DFT results

- ordered Hf0.5Zr0.5O2 (#7), pair made of a lanthanum-on-hafnium substitution and the oxygen vacancy, polar orthorhombic phase, Hf and Zr in alternate (001) planes, charge 0, spin 1/2, on the O site with 2 Hf and 1 Zr at a mean 2.11 Å, about C1 symmetry, nucleus: Hf with 6 O at 2.03 to 2.22 Å, 3.6 Å from the atom with the most spin: HSE06 (remark: the isotropic part lacks core polarization) Hf-177 isotropic HFCC 53.8 MHz, ¹⁷⁷Hf anisotropic hyperfine parameter b (A∥ = a + 2b) 8.19 MHz
- monoclinic HfO2 (#14), pair made of a sulfur-on-oxygen substitution and a sulfur-on-oxygen substitution, charge -1, spin 1/2, on the O site with 3 Hf at a mean 2.08 Å and the O site with 3 Hf at a mean 2.08 Å, about C1 symmetry, nucleus: Hf with 5 O at 2.08 to 2.38 Å and 2 S at 2.41 to 2.45 Å, with the most spin: r2SCAN on HSE06 geometries (remark: hardly checked against measurements for such a metal; the orbital term is left out, and may be large; the isotropic part lacks core polarization) Hf-177 isotropic HFCC 39.1 MHz, ¹⁷⁷Hf anisotropic hyperfine parameter b (A∥ = a + 2b) 7.47 MHz
- alpha-Al2O3 (R-3c), Hf on Al's site next to a vacancy of O, charge 0, spin 1/2, about C1 symmetry, nucleus: Hf with 5 O at 2.02 to 2.34 Å, part of the defect and with the most spin: HSE06 (remark: hardly checked against measurements for such a metal; the orbital term is left out, and may be large; the isotropic part lacks core polarization) Hf-177 isotropic HFCC 8.40 MHz, ¹⁷⁷Hf anisotropic hyperfine parameter b (A∥ = a + 2b) -18.9 MHz
- HfSiO4 (#141), pair made of silicon on the hafnium site and the hafnium vacancy, charge -1, spin 1/2, about C1 symmetry, nucleus: Hf with 8 O at 2.08 to 2.30 Å, 4.24 Å from the atom with the most spin: DD-PBE0 on HSE06 geometries (remark: the isotropic part lacks core polarization) Hf-177 isotropic HFCC -1.31 MHz, ¹⁷⁷Hf anisotropic hyperfine parameter b (A∥ = a + 2b) 0.13 MHz